{"compound": "Sc5Ir6Sn", "space_group": "C2/m", "system": "neutral B interstitial, 24-atom cell, from the pure elements", "method": "DFT-PBEsol", "defect formation enthalpy ΔHf [eV]": 2.00}
{"compound": "IrLa2NaO6", "space_group": "P21/c", "system": "neutral missing oxygen atom (V_O) (site 3 of 3), 40-atom cell, from the pure elements", "method": "MACE-MPA-0 (machine-learned potential)", "defect formation enthalpy ΔHf [eV]": 3.24}
{"compound": "ZnPd4Ca2Sb3", "space_group": "P-4m2", "system": "neutral missing palladium atom (V_Pd) (site 1 of 3), 30-atom cell, from the pure elements", "method": "AM05", "remark": "doubtful: it includes the strain energy of another functional's geometry", "defect formation enthalpy ΔHf [eV]": 1.14}
{"compound": "VTi7C2N6", "space_group": "P1", "system": "neutral missing titanium atom (Va_Ti) (site 7 of 7), 32-atom cell, from the pure elements", "method": "DFT (LDA)", "remark": "doubtful: it includes the strain energy of another functional's geometry", "defect formation enthalpy ΔHf [eV]": 6.04}
{"compound": "CuMoTiZr", "space_group": "F-43m", "system": "neutral titanium-on-molybdenum antisite defect (Ti_Mo), 32-atom cell, from the pure elements", "method": "r2SCAN+rVV10", "defect formation enthalpy ΔHf [eV]": 0.56}
{"compound": "Hg3SSeTe", "space_group": "Imm2", "system": "neutral missing mercury atom (V_Hg) (next to 2 Se and 2 Te), 30-atom cell, from the pure elements", "method": "BLYP", "remark": "doubtful: it includes the strain energy of another functional's geometry", "defect formation enthalpy ΔHf [eV]": 1.09}
{"compound": "ScLaMg6", "space_group": "P4/mmm", "system": "neutral scandium-on-magnesium antisite defect (Sc_Mg) (next to 2 La, 10 Mg and 2 Sc), 32-atom cell, from the pure elements", "method": "DFT (r2SCAN)", "defect formation enthalpy ΔHf [eV]": 0.55}
{"compound": "KAsS3", "space_group": "P21", "system": "neutral missing arsenic atom (V_As), 30-atom cell, from the pure elements", "method": "r2SCAN+D3(BJ)-ATM", "defect formation enthalpy ΔHf [eV]": 1.88}
{"compound": "InSn3Te4", "space_group": "P4/mmm", "system": "neutral In vacancy, 32-atom cell, from the pure elements", "method": "DFT-PBEsol", "defect formation enthalpy ΔHf [eV]": 0.51}
{"compound": "V5B2C", "space_group": "I4/mcm", "system": "neutral B vacancy, 32-atom cell, from the pure elements", "method": "DFT (r2SCAN)", "defect formation enthalpy ΔHf [eV]": 3.36}
{"compound": "AgIn5S4Se4", "space_group": "P-42m", "system": "neutral In vacancy (next to 4 S), 28-atom cell, from the pure elements", "method": "r2SCAN+D3(BJ)-ATM", "defect formation enthalpy ΔHf [eV]": 4.30}
{"compound": "MoW2NbS8", "space_group": "Pmm2", "system": "neutral missing tungsten atom (V_W) (site 1 of 2), 24-atom cell, from the pure elements", "method": "MS-B86bl", "remark": "doubtful: it includes the strain energy of another functional's geometry", "defect formation enthalpy ΔHf [eV]": 6.34}